Simulation summary

crystal & space group & case & functional & remark & result \\
\hline
As4 Ga3 In1 & P3m1 & neutral antisite In on the As sublattice (site 2 of 4), 32-atom cell, chemical potentials of the pure elements & GAM & doubtful: it includes the strain energy of another functional's geometry & defect formation enthalpy ΔH_f 2.5 eV \\
Al3 Nb2 Ru1 & P6_3/mmc & - & PET-MAD-S 1.6 (machine-learned potential) & - & elastic stiffness coefficient c44 108.7 GPa; highest Γ-point phonon frequency of the simulation cell 532.5 cm⁻¹; ν (Hill average) 0.281; polycrystalline longitudinal sound velocity 6.602 km s⁻¹; isotropic aggregate V_S 3.641 km s⁻¹; θ_D^el 485.8 K \\